Simulation summary

| crystal | symmetry | case | functional | formation energy E_f [eV] |
|---|---|---|---|---|
| HfTiNi2Ge4 | P4mm | neutral Hf-on-Ni antisite, 32-atom cell, from the pure elements | r²SCAN | 0.9 |